compound & system & method & remark & result \\
\hline
Si(100)(2×1)-H, one H atop each dimer atom & etch step H2O2(g) → H2O (near the surface, with no covalent bond to it) + O (on its neighbour Si and the site's own Si), with the surface's Si-Si (the named bond) parted (the first reaction of H2O2 near the Si-Si back bond of (*Si)2Si(OH)2; once the site has reacted with 1 H2O), surface unit cell of 1.18 nm² & transition-state theory on r²SCAN+rVV10 & this method missed its lab check on barriers; another bond may react more easily & log10(rate/s⁻¹) per free site, from the gas at 1 Torr and 25 °C -0.9; log10(rate/s⁻¹) per free site, from the gas at 1 Torr and 250 °C 0.0; log10(rate/s⁻¹) per free site, from the gas at 1 Torr and 600 °C 0.6; log10 k (k in s⁻¹) at 25 °C, starting from the adsorbed state 1.4; log10 k (k in s⁻¹) at 250 °C, starting from the adsorbed state 6.0; log10 k (k in s⁻¹) at 600 °C, starting from the adsorbed state 8.6 \\
SiO$_{2}$(101) surface (α-cristobalite) bearing 4.9 OH/nm² as single silanols & reaction O-InMe2* + NH3 → O-InMe(NH2)* + CH4 (co-reactant's ligand exchange; following O-H* + InMe3 → O-InMe2* + CH4; the grafted In is bonded to one O and one OH of the surface), surface cell area 1.63 nm² & transition-state theory on r²SCAN+rVV10 & this method missed its lab check on barriers & log10(rate/s⁻¹) per free site from the gas at 1 Torr, 200 °C 0.3; log10(rate/s⁻¹) per free site from the gas at 1 Torr, 300 °C 0.6; log10(rate/s⁻¹) per free site from the gas at 1 Torr, 400 °C 0.9; log10 k (s⁻¹) for barrier crossing from the adsorbed state, 100 °C -0.8; log10 k (s⁻¹) for barrier crossing from the adsorbed state, 200 °C 1.8; log10 k (s⁻¹) for barrier crossing from the adsorbed state, 300 °C 3.5 \\
Ge(110) with H termination away from the reaction site & reaction NH3(g) → NH2* + H* (dissociative adsorption) at two bonded surface atoms (bare Ge and bare Ge), surface cell area 1.36 nm² & transition-state theory on HSE06-D3(BJ)//r²SCAN+rVV10 with a CCSD(T) cluster correction & r2SCAN+rVV10 missed its lab check on barriers & log10(rate/s⁻¹) per free site from the gas at 1 Torr, 300 °C -1.5; log10(rate/s⁻¹) per free site from the gas at 1 Torr, 400 °C -1.0; log10(rate/s⁻¹) per free site from the gas at 1 Torr, 500 °C -0.6; log10 k (s⁻¹) for barrier crossing from the adsorbed state, 300 °C -0.4; log10 k (s⁻¹) for barrier crossing from the adsorbed state, 400 °C 1.6; log10 k (s⁻¹) for barrier crossing from the adsorbed state, 500 °C 3.0 \\
Si(001)-(2×1) with all other surface sites capped by H & reaction SbH3(g) → SbH2* + H* (dissociative adsorption) at the two atoms of one dimer (bare Ge and bare Ge), surface cell area 2.36 nm² & transition-state theory on HSE06-D3(BJ)//r²SCAN+rVV10 & r2SCAN+rVV10 missed its lab check on barriers & log10(rate/s⁻¹) per free site from the gas at 1 Torr, 400 °C 4.3; log10(rate/s⁻¹) per free site from the gas at 1 Torr, 600 °C 3.8; log10(rate/s⁻¹) per free site from the gas at 1 Torr, 800 °C 3.6; log10(rate/s⁻¹) per free site from the gas at 1 Torr, 1000 °C 3.4; log10 k (s⁻¹) for barrier crossing from the adsorbed state, 400 °C 7.8; log10 k (s⁻¹) for barrier crossing from the adsorbed state, 600 °C 8.8 \\
amorphous InGaZnO$_{4}$ with 6.9 OH groups per square nanometer & reaction O-Ti(OiPr)3* + H2O → O-Ti(OH)(OiPr)2* + iPrOH (co-reactant's ligand exchange; following O-H* + Ti(OiPr)4 → O-Ti(OiPr)3* + iPrOH; the grafted Ti is bonded to one O and one OH of the surface), surface cell area 1.16 nm² & transition-state theory on ωB97M-V//r²SCAN+rVV10 & r2SCAN+rVV10 missed its lab check on barriers; one patch of a glass that a learned potential made; the products lie above the transition state & log10(rate/s⁻¹) per free site from the gas at 1 Torr, 200 °C 1.1; log10(rate/s⁻¹) per free site from the gas at 1 Torr, 300 °C 1.3; log10(rate/s⁻¹) per free site from the gas at 1 Torr, 400 °C 1.4; log10 k (s⁻¹) for barrier crossing from the adsorbed state, 100 °C 0.0; log10 k (s⁻¹) for barrier crossing from the adsorbed state, 200 °C 2.7; log10 k (s⁻¹) for barrier crossing from the adsorbed state, 300 °C 4.4 \\
β-Si3N4(0001) with 6.0 OH and 6.0 NH per nm² & etch step (*N)2(*NH)SiF + HF(g) → (*N)2SiF2···*NH2 (HF adding across the Si-N back bond (to *NH)), 1.50 nm² cell & transition-state theory on HSE06-D3(BJ)//r²SCAN+rVV10 & r2SCAN+rVV10 missed its lab check on barriers; the surface is metastable, as it has a lower form & log10(r/s⁻¹) for barrier crossing per vacant site from the gas at 1 Torr and 25 °C -13.3; log10(r/s⁻¹) for barrier crossing per vacant site from the gas at 1 Torr and 250 °C -6.6; log10(r/s⁻¹) for barrier crossing per vacant site from the gas at 1 Torr and 600 °C -3.0; log₁₀ of the surface reaction rate constant k (s⁻¹) from the adsorbed state at 25 °C -9.2; log₁₀ of the surface reaction rate constant k (s⁻¹) from the adsorbed state at 250 °C 0.0; log₁₀ of the surface reaction rate constant k (s⁻¹) from the adsorbed state at 600 °C 4.8 \\